Within v2-sregTM, the (10-10) surface plane of AlCo<sub>2</sub>Si<sub>2</sub> [P-3m1] (10.1 Å film) is found to have a theoretical E<sub>g</sub> of 0.00 eV.